DFT results

Q: What does r2SCAN molecular dynamics give for one impact of a neutral 15 eV He atom on pristine W(100) (incident along the normal, on a line that passes 0.55 Å from W at the top and 1.49 Å from W 1.5 Å below the top, slab at 0 K, depths below the host's highest atom, negative above it) (remark: one trajectory, not a mean)?
A: The distance from the projectile to its nearest atom (at 0.5 fs) is 3.52 Å, the distance from the projectile to its nearest atom (at 2.9 fs) is 2.88 Å, the distance from the projectile to its nearest atom (at 5.3 fs) is 2.24 Å, the distance from the projectile to its nearest atom (at 7.8 fs) is 1.62 Å, the distance from the projectile to its nearest atom (at 11 fs) is 1.14 Å and the distance from the projectile to its nearest atom (at 11.5 fs) is 1.17 Å.